Simulation summary

r²SCAN gives a (210) slab of gallium oxide (Ga2O3) (No. 60) a surface energy of 1.17 J/m2.